Simulation summary

Al3BP3As (Pmm2), +1.5% biaxial strain in (001), no Poisson relaxation by GFN1-xTB (tight binding) -> energy relative to the unstrained cell 4.584 meV/atom, mean in-plane stress, positive in tension 2.471 GPa
ZnO (P63mc), +1% biaxial strain in the (11-20) plane, other dimensions held by Tersoff (force field) -> energy relative to the unstrained cell 2.376 meV/atom, mean in-plane stress, positive in tension 3.190 GPa
KNaTl2I4 (P2/m), -1.5% axial strain in the [100] direction by DFT (r2SCAN) -> energy relative to the unstrained cell 0.363 meV/atom, uniaxial stress, positive in tension -0.183 GPa
CoPt4Ni (P4/mmm), under uniaxial strain of +2.25% in the [100] direction, other dimensions fixed by EAM (force field) -> energy relative to the unstrained cell 7.399 meV/atom, uniaxial stress, positive in tension 7.566 GPa
GaAl2BN4 (I-42m), ε_biax = -3% in the (001) plane by DFT (PBEsol) -> energy relative to the unstrained cell 20.49 meV/atom, mean in-plane stress, positive in tension -12.11 GPa
beryllium monoxide (BeO) (P42/mnm), -0.5% axial strain in the [001] direction by DFT (r2SCAN) -> energy relative to the unstrained cell 0.285 meV/atom, uniaxial stress, positive in tension -2.185 GPa
MnPt5 (Cmmm), ε_biax = -1% in the (010) plane by PET-OMat-S (machine-learned potential) -> energy relative to the unstrained cell 1.968 meV/atom, mean in-plane stress, positive in tension -2.191 GPa
Al5AsSb4 (R3m), +1% axial strain in the [1-100] direction by DFT (r2SCAN) -> energy relative to the unstrained cell 0.779 meV/atom, uniaxial stress, positive in tension 0.888 GPa
SnSi3 (P3m1), ε_biax = +1.5% in the (0001) plane by DFT (r2SCAN) -> energy relative to the unstrained cell 6.012 meV/atom, mean in-plane stress, positive in tension 2.651 GPa
ScAlPAs (R3m), +1% biaxial strain in (11-20), no Poisson relaxation by DFT (LDA) -> energy relative to the unstrained cell 2.399 meV/atom, mean in-plane stress, positive in tension 1.606 GPa
TiSi2C3 (P3m1), -1% uniaxial strain along [0001] by DFT (r2SCAN) -> energy relative to the unstrained cell 1.493 meV/atom, uniaxial stress, positive in tension -4.169 GPa
cadmium carbodiimide (CdCN2) (R-3m), +0.75% axial strain in the [11-20] direction by r²SCAN+rVV10 -> energy relative to the unstrained cell 0.191 meV/atom, uniaxial stress, positive in tension 0.624 GPa